Calculated properties

With r2SCAN+U, we obtain for lanthanum cobalt gallium oxide (La2CoGaO6) (R-3, rhombohedral) a mass density of 7.34 g/cm^3 and an energy relative to the most stable decomposition products of -3 meV atom⁻¹.